First-principles data

With r2SCAN+rVV10, for the best-conducting or the mean polarisation, we obtain for RbAuC4 (space group Fmmm) an energy of the lowest plasmon for the best-conducting or the mean polarisation of 1.59 eV.